Ga3Al4Sb7 (space group No. 44) | DFT (r2SCAN) | cell volume per atom: 29.2 Å3/atom